DFT results

PET-MAD-S 1.6 (machine-learned potential) gives tetragonal intermetallic TiRu2In in P4/mmm a volume per atom of 15.5 Å³ per atom. DFT-PBE predicts that trigonal TaHf2S5Se in P3m1 (+1% uniaxial deformation along [1-100]) has a near-Fermi-level density of states (DOS, window half-width ≈ 0.2 eV) of 0.275 states/eV per atom.